Relaxed structures from a DFT study of the ligand transfer F* + TiCl4 → Cl* + TiFCl3, which hands Cl to a top In atom (originally bonded to 6 F) on InF3(01-12)

They can include metastable forms and reference structures, such as a clean host or a free molecule. Learned potentials proposed many of the starting structures, and made any amorphous part.

A slab (Cl4F72In24Ti), relaxed in r2SCAN+rVV10 with the first 24 atoms held:
101
Lattice="11.4597 0 0 5.7299 10.2496 0 0 0 27.5" pbc="T T F"
F 4.925 1.24 6.003
F 10.655 1.24 6.003
F 7.801 6.435 6
F 13.531 6.436 6
F 10.554 8.828 6.565
F 16.284 8.828 6.565
F 7.689 9.105 6.56
F 13.419 9.105 6.56
F 5.389 3.709 6.727
F 11.118 3.709 6.727
F 2.524 3.971 6.723
F 8.254 3.971 6.723
In 0.406 0.037 7.272
In 6.136 0.037 7.272
F 1.966 1.437 7.312
F 7.696 1.437 7.312
In 3.796 2.465 7.317
In 9.526 2.465 7.317
In 6.662 5.218 7.319
In 12.392 5.218 7.319
F 4.825 6.239 7.313
F 10.555 6.239 7.314
In 9 7.645 7.278
In 14.73 7.645 7.277
F 4.711 0.986 8.476
F 10.47 1.005 8.483
F 7.569 6.701 8.473
F 13.316 6.691 8.472
F 9.633 8.374 9.119
F 6.784 9.58 9.115
F 12.493 9.556 9.115
F 9.429 3.349 9.199
F 3.767 3.405 9.167
F 6.595 4.289 9.181
F 12.344 4.326 9.206
F 15.332 8.341 9.153
F 5.805 6.743 10.529
F 11.592 6.769 10.53
F 3.006 0.9 10.561
F 8.731 0.899 10.551
F 5.983 1.781 10.605
F 8.806 5.922 10.626
F 11.685 1.783 10.711
F 14.525 5.923 10.732
In 4.123 2.58 11.039
In 1.224 0.009 11.089
In 6.945 0.008 11.074
In 9.809 2.571 11.106
In 6.953 5.114 11.056
In 12.664 5.092 11.142
In 9.816 7.668 11.084
In 15.521 7.679 11.154
F 7.966 8.496 11.505
F 16.59 9.408 11.504
F 2.341 3.424 11.627
F 10.814 4.293 11.621
F 13.684 8.531 11.594
F 10.872 9.387 11.563
F 8.036 3.476 11.723
F 5.198 4.216 11.727
F 4.365 1.734 12.937
F 7.175 0.798 12.989
F 7.203 5.928 12.963
F 10.175 6.94 12.999
F 1.353 0.577 13.09
F 9.983 1.855 13.058
F 12.861 5.845 13.056
F 4.484 7.079 13.102
F 12.181 3.419 13.798
F 9.208 9.311 13.831
F 15.09 9.48 13.836
F 6.471 3.435 14.256
F 3.399 4.089 14.46
F 12.093 8.799 14.547
F 9.297 4.193 14.7
In 4.692 2.502 14.801
In 7.464 5.136 14.823
F 6.311 8.527 14.813
In 7.742 0.101 14.851
In 10.639 2.573 14.893
In 10.295 7.843 14.868
In 13.015 4.979 14.976
In 15.79 7.9 15.039
In 7.653 10.117 14.961
F 14.12 6.734 15.183
F 8.521 6.797 15.292
F 2.945 1.618 15.449
F 5.38 5.78 15.367
F 5.987 1.037 15.526
F 11.425 6.269 15.55
F 11.673 0.892 15.6
F 8.895 1.671 15.602
F 11.778 3.728 16.222
F 14.466 9.167 16.231
F 5.125 3.414 16.672
Cl 9.205 9.177 16.753
F 7.084 4.983 16.909
Ti 5.195 5.185 17.352
Cl 2.894 4.982 17.456
Cl 5.137 7.526 17.515
Cl 5.606 4.86 19.457

A slab (Cl4F72In24Ti), relaxed in r2SCAN+rVV10 with the first 24 atoms held:
101
Lattice="11.4597 0 0 5.7299 10.2496 0 0 0 27.5" pbc="T T F"
F 4.925 1.24 6.003
F 10.655 1.24 6.003
F 7.801 6.435 6
F 13.531 6.436 6
F 10.554 8.828 6.565
F 16.284 8.828 6.565
F 7.689 9.105 6.56
F 13.419 9.105 6.56
F 5.389 3.709 6.727
F 11.118 3.709 6.727
F 2.524 3.971 6.723
F 8.254 3.971 6.723
In 0.406 0.037 7.272
In 6.136 0.037 7.272
F 1.966 1.437 7.312
F 7.696 1.437 7.312
In 3.796 2.465 7.317
In 9.526 2.465 7.317
In 6.662 5.218 7.319
In 12.392 5.218 7.319
F 4.825 6.239 7.313
F 10.555 6.239 7.314
In 9 7.645 7.278
In 14.73 7.645 7.277
F 4.749 1.012 8.49
F 10.448 0.984 8.474
F 7.551 6.723 8.459
F 13.29 6.735 8.459
F 9.638 8.369 9.12
F 15.342 8.423 9.108
F 6.747 9.571 9.13
F 12.492 9.581 9.14
F 3.694 3.338 9.192
F 9.47 3.345 9.2
F 6.648 4.264 9.159
F 12.306 4.393 9.24
F 5.832 6.756 10.451
F 3.003 0.862 10.603
F 8.71 0.883 10.558
F 8.811 5.9 10.567
F 11.609 6.798 10.635
F 11.682 1.753 10.663
F 14.45 5.945 10.67
F 5.945 1.756 10.771
In 6.95 5.101 11.043
In 15.528 7.657 11.026
In 9.818 2.545 11.1
In 4.075 2.566 11.1
In 9.779 7.655 11.083
In 6.931 10.24 11.106
In 12.671 10.228 11.128
In 12.64 5.101 11.214
F 5.069 4.338 11.469
F 7.921 8.464 11.487
F 13.756 8.537 11.633
F 16.602 9.33 11.629
F 10.851 9.365 11.56
F 2.285 3.426 11.663
F 8.055 3.459 11.678
F 10.826 4.245 11.709
F 7.263 5.911 12.929
F 4.415 6.9 12.933
F 10.055 1.693 12.995
F 10.047 6.825 12.971
F 1.376 0.666 13.07
F 7.271 0.651 13.08
F 4.148 1.901 13.084
F 12.944 5.751 13.199
F 6.218 3.51 13.608
F 9.169 9.267 13.759
F 12.202 3.289 13.919
F 11.882 8.66 14.289
F 15.011 9.267 14.326
F 9.192 3.92 14.534
In 7.373 4.849 14.724
F 6.512 8.61 14.662
In 4.706 7.66 14.802
In 10.097 7.722 14.835
In 2.052 0.026 14.923
In 10.561 2.382 14.881
In 4.798 2.698 14.901
F 3.366 4.209 14.988
In 13.217 10.125 14.994
In 12.852 4.896 15.118
F 5.711 5.967 15.282
F 8.532 6.41 15.402
F 5.779 0.974 15.459
F 11.346 6.253 15.517
F 14.346 6.703 15.496
F 11.745 0.852 15.647
F 8.843 1.398 15.576
F 3.083 1.695 15.594
F 6.338 3.581 16.084
F 11.511 3.646 16.257
Cl 9.108 9.065 16.705
F 4.449 7.948 16.922
Cl 13.078 8.947 17.13
F 13.198 5.545 17.239
Ti 14.538 6.78 17.58
Cl 4.546 5.212 18.006
Cl 14.11 7.342 19.646
